Simulation summary

When the reaction CH3CNHCH3* → CH3CNHCH2* + H* on Ni-terminated δ-Ni2Si(100) (axes b < a < c) is calculated with harmonic transition-state theory on r2SCAN+rVV10//rev-vdW-DF2 (remark: the same calculation in rev-vdW-DF2 missed its lab check on barriers), the log10 k$_{fwd}$ (s⁻¹) at 200 °C is 6.7, the log10 k$_{fwd}$ (s⁻¹) at 300 °C is 7.7, the log10 k$_{fwd}$ (s⁻¹) at 400 °C is 8.4 and the log10 of the backward rate constant in site⁻¹ s⁻¹ at 300 °C and unit coverages is 8.4.